the study of a magnetic slab (r2SCAN) run on L21 Co2VAl finished: bulk-to-surface increase in magnetic moment Δμ of the most strongly magnetic species = -0.04 μ_B
the study of a magnetic slab (r2SCAN) run on Co2VGe (Fm-3m) finished: bulk-to-surface increase in magnetic moment Δμ of the most strongly magnetic species = -0.17 μ_B